Crystal; Space group; Theory; Result
W2O2(PO4)(P2O7); P-1; HSE06 hybrid DFT; maximum magnitude of the atomic-sphere moment μ(W) 0.33 Bohr magnetons
LaCrWO6; P-31c, no. 163; HSE06 hybrid DFT; maximum magnitude of the atomic-sphere moment μ(Cr) 2.45 Bohr magnetons
Cr(SO4)2Br; C2/m; HSE06 hybrid DFT; "maximum magnitude of the atomic-sphere moment μ(Cr) 2.40 Bohr magnetons; maximum magnitude of the atomic-sphere moment μ(Br) 1.29 Bohr magnetons; maximum magnitude of the atomic-sphere moment μ(O) 0.14 Bohr magnetons"
NiTe2Se2; C2/m; HSE06 hybrid DFT; maximum magnitude of the atomic-sphere moment μ(Ni) 0.81 Bohr magnetons
NiPuF6; R-3; HSE06 hybrid DFT; "maximum magnitude of the atomic-sphere moment μ(Pu) 3.54 Bohr magnetons; maximum magnitude of the atomic-sphere moment μ(Ni) 1.77 Bohr magnetons"
BaSr2CoF8; P2/m, no. 10; HSE06 hybrid DFT; maximum magnitude of the atomic-sphere moment μ(Co) 2.67 Bohr magnetons
Na2Fe(SO4)2·2H2O; P21/c; HSE06 hybrid DFT; maximum magnitude of the atomic-sphere moment μ(Fe) 3.50 Bohr magnetons
Ra3TiTa2O9; P-1, no. 2; HSE06 hybrid DFT; maximum magnitude of the atomic-sphere moment μ(Ti) 1.21 Bohr magnetons
LiVF3; R3c, no. 161; HSE06 hybrid DFT; maximum magnitude of the atomic-sphere moment μ(V) 2.29 Bohr magnetons
CsMn2Br6; C2/m, no. 12; HSE06 hybrid DFT; maximum magnitude of the atomic-sphere moment μ(Mn) 4.32 Bohr magnetons
TlCoIrCl6; C2, no. 5; HSE06 hybrid DFT; maximum magnitude of the atomic-sphere moment μ(Co) 2.68 Bohr magnetons
LaAg2F6; C2/m, no. 12; HSE06 hybrid DFT; maximum magnitude of the atomic-sphere moment μ(Ag) 0.34 Bohr magnetons